Computed values

formula & space group & case & method & result & lab value \\
\hline
HfZr$_{2}$TiN$_{4}$ & #25 & +3% biaxial strain in the (001) plane, other dimensions held & DFT-PBEsol & electronic DOS in a window of about ±0.2 eV centered on the Fermi energy 0.381 states/eV per atom; strain-induced change in total energy 37.32 meV per atom; avg. in-plane stress (+ = tension) 16.98 GPa & - \\
CoNiGeSi & Pmm2 & -2% biaxial strain in the (100) plane & SevenNet-0 (machine-learned potential) & strain-induced change in total energy 5.911 meV per atom; avg. in-plane stress (+ = tension) -3.744 GPa & - \\
ordered Sc$_{0.8}$In$_{0.2}$N & #87 & - & DFT-PBEsol & hole conductivity effective mass (directional harmonic mean) 0.444 m_e & - \\
tetragonal BaTiO3 & P4mm & - & r2SCAN0 & calculated band gap 4.30 eV & band gap 3.3 eV (n-type) \\